Computed values

When tetragonal ordered CuAl0.5Ga0.5S2 (space group I-4, No. 82) is calculated with PET-MAD-S 1.6 (machine-learned potential), the formation energy from the elements is -0.9 eV per atom. We ran PET-OMat-S (machine-learned potential) on rhombohedral Hf3RuN4 (space group R-3m, No. 166) and found that its formation energy from the elements is -1.3 eV per atom. We ran PET-OMat-S+D3(BJ) (machine-learned potential) on rhombohedral BiSbSe2Te (space group R3m, No. 160) and found that its formation energy from the elements is -0.3 eV per atom. We ran LDA on tetragonal MgSnS2 (space group P4mm, No. 99) and found that its formation energy from the elements is -0.8 eV per atom. We ran PBE on orthorhombic Eu2CrMnSb4 (space group Imm2, No. 44) (remark: doubtful) and found that its formation energy from the elements is -0.5 eV per atom. We ran PET-OMat-S (machine-learned potential) on rhombohedral ScBN2 (space group R-3m, No. 166) and found that its formation energy from the elements is -0.3 eV per atom. When orthorhombic CuGaS2 (space group Pmn21, No. 31) is calculated with AM05 (remark: doubtful: it includes the strain energy of another functional's geometry), the formation energy from the elements is -0.5 eV per atom. When rhombohedral Sb10Te3 (space group R-3m, No. 166) is calculated with r2SCAN+rVV10 (remark: doubtful: it includes the strain energy of another functional's geometry), the formation energy from the elements is 0.0 eV per atom. When Ti2SiGe (space group Pmmm) is calculated with LDA, the formation energy from the elements is -0.6 eV per atom. We ran PBE on orthorhombic RuFe (space group Cmmm, No. 65) and found that its formation energy from the elements is 0.3 eV per atom. When NaVMo2O8 (space group C2/c) is calculated with PBE+U, the formation energy from the elements is -2.2 eV per atom. We ran SevenNet-l3i5 (machine-learned potential) on orthorhombic PbAl2HfO6 (space group Imm2, No. 44) and found that its formation energy from the elements is -2.6 eV per atom.